DFT results

- Ru(PhEt) adsorbed on Ru(10-15), PhEt: ethylbenzene: rev-vdW-DF2 shortest bond from adsorbate Ru to surface Ru 2.49 Å, shortest bond from adsorbate C to surface Ru 2.16 Å, longest C-C bond length within the adsorbate 1.52 Å, Ru-C bond length within the adsorbate 2.12 Å